When TaTi2Ru intermetallic (P4/mmm) is calculated with WC, the near-Fermi-level density of states (DOS, window half-width ≈ 0.2 eV) is 0.901 states/eV per atom and the average Fermi velocity is 3.840 10⁵ m/s.

When Hf4InB2P (P-6m2) is calculated with LDA, the near-Fermi-level density of states (DOS, window half-width ≈ 0.2 eV) is 0.493 states/eV per atom.

When the barium carbide Ba2C (P4/nmm) is calculated with r2SCAN, the near-Fermi-level density of states (DOS, window half-width ≈ 0.2 eV) is 1.334 states/eV per atom.

We ran LDA on CaZnSn intermetallic (P63/mmc) and found that its near-Fermi-level density of states (DOS, window half-width ≈ 0.2 eV) is 0.215 states/eV per atom.

When HfPtS3Te (P3m1) is calculated with PBEsol+SOC, the near-Fermi-level density of states (DOS, window half-width ≈ 0.2 eV) is 0.183 states/eV per atom.

We ran WC on WNbMoAl intermetallic (P4mm) and found that its near-Fermi-level density of states (DOS, window half-width ≈ 0.2 eV) is 0.891 states/eV per atom.

When L10 TiAl is calculated with BEEF-vdW, the near-Fermi-level density of states (DOS, window half-width ≈ 0.2 eV) is 0.922 states/eV per atom and the average Fermi velocity is 3.607 10⁵ m/s.

When RuPtAl2 intermetallic (P4/mmm) is calculated with r2SCAN, the near-Fermi-level density of states (DOS, window half-width ≈ 0.2 eV) is 0.146 states/eV per atom, the free-carrier plasma energy averaged over all directions is 4.974 eV, the ab-plane unscreened plasma frequency is 4.842 eV, the intraband plasma frequency ωp (E ∥ c) is 5.228 eV, the ρ0λ averaged over transport directions is 20.13 10⁻¹⁶ Ω m² and the basal-plane ρλ is 21.42 10⁻¹⁶ Ω m².

We ran HISS on the cadmium lutetium nitride CdLu3N (Pm-3m) and found that its near-Fermi-level density of states (DOS, window half-width ≈ 0.2 eV) is 0.108 states/eV per atom.

We ran LDA on Cd4SnTe5 (R-3m) and found that its near-Fermi-level density of states (DOS, window half-width ≈ 0.2 eV) is 0.234 states/eV per atom.

We ran r2SCAN on VNi5 (P-62m) and found that its near-Fermi-level density of states (DOS, window half-width ≈ 0.2 eV) is 1.024 states/eV per atom.

We ran r2SCAN on IrAl3 intermetallic (Pm-3n) and found that its near-Fermi-level density of states (DOS, window half-width ≈ 0.2 eV) is 0.164 states/eV per atom.

When PdAg (Fd-3m) is calculated with WC (remark: doubtful), the near-Fermi-level density of states (DOS, window half-width ≈ 0.2 eV) is 0.523 states/eV per atom.

We ran HSE06 on the hafnium niobium vanadium carbide HfNbV2C4 (Pmm2) and found that its near-Fermi-level density of states (DOS, window half-width ≈ 0.2 eV) is 0.297 states/eV per atom.

When Mo3Rh2Co intermetallic (P-6m2) (under an applied pressure of 8 GPa) is calculated with r2SCAN, the near-Fermi-level density of states (DOS, window half-width ≈ 0.2 eV) is 0.908 states/eV per atom, the near-EF spin polarization is -6.17 % and the largest local spin magnetic moment μ_spin is 1.080 Bohr magnetons.

When Mo2Ru3 intermetallic (I4/mmm) is calculated with WC, the near-Fermi-level density of states (DOS, window half-width ≈ 0.2 eV) is 1.226 states/eV per atom.

We ran PBEsol+SOC on the calcium ruthenium nickel oxide CaRuNiO6 (P312) (at the lattice parameters of BaRuNiO6) and found that its near-Fermi-level density of states (DOS, window half-width ≈ 0.2 eV) is 0.443 states/eV per atom, its largest local spin magnetic moment μ_spin is 1.078 Bohr magnetons and its largest magnitude of the atomic orbital moment μL is 0.054 Bohr magnetons.

We ran HSEsol+SOC on Ta3W intermetallic (Immm) and found that its near-Fermi-level density of states (DOS, window half-width ≈ 0.2 eV) is 0.747 states/eV per atom and its average Fermi velocity is 5.598 10⁵ m/s.

When BaLaPd2 intermetallic (P4/mmm) is calculated with HSE06, the near-Fermi-level density of states (DOS, window half-width ≈ 0.2 eV) is 0.566 states/eV per atom and the average Fermi velocity is 4.594 10⁵ m/s.

We ran r2SCAN on CoNi2Ga3 intermetallic (P4/mmm) and found that its near-Fermi-level density of states (DOS, window half-width ≈ 0.2 eV) is 0.481 states/eV per atom.

We ran PBEsol on Ta3TiMo2 intermetallic (P4/mmm) and found that its near-Fermi-level density of states (DOS, window half-width ≈ 0.2 eV) is 1.125 states/eV per atom, its G_VRH is 68.29 GPa, its modulus of elasticity (Hill average) is 184.3 GPa, its C11 is 347.8 GPa, its C12 is 124.0 GPa and its C13 is 149.5 GPa.

When Sc4SiSe3 (I4/mmm) is calculated with PBEsol, the near-Fermi-level density of states (DOS, window half-width ≈ 0.2 eV) is 0.406 states/eV per atom.

We ran rev-vdW-DF2 on BaSrPdAl (R3m) and found that its near-Fermi-level density of states (DOS, window half-width ≈ 0.2 eV) is 0.958 states/eV per atom and its average Fermi velocity is 3.134 10⁵ m/s.

When TiMoPtNi (Pmmm) (on the lattice of VMoPtNi) is calculated with PBEsol, the near-Fermi-level density of states (DOS, window half-width ≈ 0.2 eV) is 0.729 states/eV per atom, the average Fermi velocity is 4.096 10⁵ m/s, the largest local spin magnetic moment μ_spin is 0.000 Bohr magnetons, the free-carrier plasma energy averaged over all directions is 5.647 eV and the ρ0λ averaged over transport directions is 8.055 10⁻¹⁶ Ω m².

When B1 GeC is calculated with r2SCAN, the near-Fermi-level density of states (DOS, window half-width ≈ 0.2 eV) is 0.394 states/eV per atom, the average Fermi velocity is 7.146 10⁵ m/s and the energy per atom referenced to the R3m structure is 938.6 meV per atom.

When TiMo2Ir intermetallic (F-43m) is calculated with vdW-DF-cx, the near-Fermi-level density of states (DOS, window half-width ≈ 0.2 eV) is 0.844 states/eV per atom and the average Fermi velocity is 3.225 10⁵ m/s.

We ran LDA on the scandium platinum silicide ScPt5Si (P4/mmm) and found that its near-Fermi-level density of states (DOS, window half-width ≈ 0.2 eV) is 0.363 states/eV per atom.

When Zr3InB (Pm-3m) is calculated with r2SCAN, the near-Fermi-level density of states (DOS, window half-width ≈ 0.2 eV) is 0.537 states/eV per atom, the free-carrier plasma energy averaged over all directions is 3.404 eV and the ρ0λ averaged over transport directions is 17.42 10⁻¹⁶ Ω m².

We ran PBEsol on In5PAs2Sb2 (R3m) and found that its near-Fermi-level density of states (DOS, window half-width ≈ 0.2 eV) is 0.044 states/eV per atom, its G_VRH is 23.47 GPa, its modulus of elasticity (Hill average) is 61.02 GPa, its C11 is 85.65 GPa, its C12 is 35.37 GPa and its C13 is 29.96 GPa.

We ran r2SCAN+rVV10 on the barium nitride BaN2 (I4/mmm) (at the lattice parameters of SrN2) and found that its near-Fermi-level density of states (DOS, window half-width ≈ 0.2 eV) is 0.471 states/eV per atom and its average Fermi velocity is 6.408 10⁵ m/s.

When Au2CuSbSe4 (I-42m) (under an applied pressure of 1.5 GPa) is calculated with HSE06, the near-Fermi-level density of states (DOS, window half-width ≈ 0.2 eV) is 0.046 states/eV per atom.

We ran r2SCAN on Ba5In (P4/mmm) and found that its near-Fermi-level density of states (DOS, window half-width ≈ 0.2 eV) is 1.426 states/eV per atom.